Calculated properties

At the optB88-vdW//r2SCAN+rVV10 level, butanethiol adsorbed on OH-terminated monoclinic HfO2(-111) (2.3 terminal and 2.3 bridging OH nm⁻²) (1.31 nm² cell) (remark: not checked against measurements) shows a non-dissociative adsorption energy (negative if bound) of -1.25 eV.
At the rev-vdW-DF2//r2SCAN+rVV10 level, dimethylbis(methylcyclopentadienyl)hafnium adsorbed on a full inhibitor layer of acetylacetone (enol) (bound by Hacac → C5H7O2* + ½ H2; 2.7 per nm²), less one molecule per cell, on bare W(110) slab (1.48 nm² cell) (remark: not checked against measurements) shows a non-dissociative adsorption energy (negative if bound) of -1.23 eV.
According to HSE06-D3(BJ)//r2SCAN+rVV10, (1-ethyl-1,4-cyclohexadiene)(ethylbenzene)ruthenium adsorbed on low-cristobalite SiO2(101) carrying 4.9 Si-H moieties per nm² (1.63 nm² cell) (remark: not checked against measurements) has a non-dissociative adsorption energy (negative if bound) of -0.83 eV.
According to r2SCAN+rVV10, MoCl5 adsorbed on a full inhibitor layer of trichloro(propyl)silane (bound by Si(nPr)Cl3 → SiC3H7Cl2* + Cl*; 1.7 per nm²) on bare TiN(100) (1.78 nm² cell) (remark: not checked against measurements) has a non-dissociative adsorption energy (negative if bound) of -3.35 eV.